First-principles data

Formula	Space group	Case	Theory	Remark	Result
CsTaAs2O8	C2/m	(010) plane strained biaxially by +1%	HSE06	-	longest distance from As to its first shell of neighbours 1.705 Å; strain normal to the (010) plane -0.304 %
C10H10O4Se2	P-1	-	MVS	-	mean electron mass 1.77 electron masses
Sc4ZrS	C2/c	-	r²SCAN	-	volume 23.1 Å³ per atom
CoAl5	P4/mmm	keeping the AgAl5 lattice	OFR2	-	density of states within about 0.2 eV of the Fermi level 0.460 states/eV per atom
Y2NiGe3	P6/mmm	-	PET-OMat-S (machine-learned potential)	-	lowest optical phonon at the zone centre (negative if imaginary) 62.51 cm⁻¹
WCo2Ni	P4/mmm	+2.4% uniaxial strain along [001]	r2SCAN+rVV10	-	mean Fermi velocity 2.487 10⁵ m/s
LiYBr4	P2/m	uniaxially strained by +1% along [010]	HSE06+D3	-	calculated band gap 4.35 eV
Ta4CoRh	F-43m	-	MS-B86bl	not the ground state; doubtful	density of states within about 0.2 eV of the Fermi level 0.558 states/eV per atom